DFT results

rhombohedral Sc<sub>2</sub>SbS in R3m, no. 160 / r²SCAN / unscreened plasma energy of free electrons 3.00 eV / least unscreened plasma energy over polarisations 1.92 eV / lowest plasmon 17.33 eV / sunlight absorbed by an opaque piece 54 % / daylight through a 10 nm film 30 % / width of hyperbolic range 0.06 eV
tetragonal YTiTaIr<sub>2</sub> in I-4m2, no. 119 / r²SCAN / formation energy -0.83 eV per atom